According to RPBE//rev-vdW-DF2, the elementary step CH3CH(CH3)OH* → CH3CH(CH3)O* + H* on C6H6-covered Mo(110) with 1.7 preadsorbed C6H6 per nm² (cell cross-section 1.75 nm^2) (remark: the clean surface's cell may differ in width) has a transition-state energy relative to that on the clean surface, both referenced to the gas phase of 0.33 eV.